SrMg3PbN4 [P-1, no. 2], P1 order with 27% unlike pairs by PBEsol (remark: doubtful: it relaxed to a cell whose proportions differ from the given one's by over 8%) -> hole effective mass (harmonic mean over directions) 0.480 m_e, energy relative to the Cm ordering with 46% unlike pairs -6.340 meV atom⁻¹
AlB4N5 [I-4m2], -1.5% biaxial strain in the (100) plane, other dimensions held by PBEsol (remark: doubtful) -> hole effective mass (harmonic mean over directions) 0.943 m_e
Cd3Mg2Te5 [R3m] by PBEsol -> hole effective mass (harmonic mean over directions) 0.247 m_e
CaO2 [C2/c, no. 15] by TM (remark: doubtful) -> hole effective mass (harmonic mean over directions) 2.458 m_e
RbTlCu2H4 [F-43m, no. 216], on the lattice of RbKCu2H4 by PBEsol (remark: doubtful) -> hole effective mass (harmonic mean over directions) 0.389 m_e
In2Ga3P4As [R3m, no. 160] by r2SCAN -> hole effective mass (harmonic mean over directions) 0.231 m_e
C6H18Si2Se [C2/c, no. 15] by rVV10 (remark: doubtful) -> hole effective mass (harmonic mean over directions) 4.649 m_e
Ga4AlBP4Sb2 [Cm, no. 8], on the lattice of Ga4AlBAs4Sb2 by PBEsol -> hole effective mass (harmonic mean over directions) 0.121 m_e
SnPbMg2Se2Te2 [P3m1, no. 156] by SCAN -> hole effective mass (harmonic mean over directions) 0.507 m_e, median energy of optical excitations 3.927 eV
RbK2Ag3C6 [C2/m, no. 12] by EV93 (remark: doubtful) -> hole effective mass (harmonic mean over directions) 1.656 m_e
LiTiRhSn [F-43m], on the lattice of LiZrRhSn by MGGAC -> hole effective mass (harmonic mean over directions) 0.926 m_e
C6H4S4 [P21/c, no. 14], at 4.5 GPa by r2SCAN+rVV10 -> hole effective mass (harmonic mean over directions) 1.448 m_e
HfPt2Se6 [C2/m, no. 12] by r2SCAN+D3(BJ) -> hole effective mass (harmonic mean over directions) 0.648 m_e, median energy of optical excitations 2.957 eV
Bi2TlS4Cl [C2/m, no. 12], at 1.5 GPa by PBEsol -> hole effective mass (harmonic mean over directions) 0.492 m_e
C16H11BrO [P21/c, no. 14], at 1 GPa by LDA -> hole effective mass (harmonic mean over directions) 3.715 m_e
Ba2PdSe [R-3m, no. 166] by rMS-RPBEl -> hole effective mass (harmonic mean over directions) 0.460 m_e
PF3 [Ama2, no. 40], +1.5% biaxial strain in the (100) plane by rev-vdW-DF2 (remark: doubtful) -> hole effective mass (harmonic mean over directions) 6.963 m_e
C10H2I2O2S2 [C2/c, no. 15] by LDA -> hole effective mass (harmonic mean over directions) 1.814 m_e
delafossite YCuO2 [R-3m] by r2SCAN (remark: doubtful) -> hole effective mass (harmonic mean over directions) 3.046 m_e
C2H4O2SSe [Pc], at 4.5 GPa by rVV10 -> hole effective mass (harmonic mean over directions) 1.202 m_e
chalcopyrite CuAlTe2, -1.5% uniaxial strain along [001] by PBEsol -> hole effective mass (harmonic mean over directions) 0.237 m_e, strain energy per atom 0.844 meV atom⁻¹, uniaxial stress σ (positive in tension) -0.645 GPa
CsNa2SbSe4 [I-42m], +0.8% uniaxial strain along [100] by PBEsol+D3(BJ) -> hole effective mass (harmonic mean over directions) 1.673 m_e
Hf2Sn3S6Se4 [P3m1, no. 156] by r2SCAN+D3(BJ) -> hole effective mass (harmonic mean over directions) 0.346 m_e
In4GaB2P7 [Imm2] by r2SCAN -> hole effective mass (harmonic mean over directions) 0.363 m_e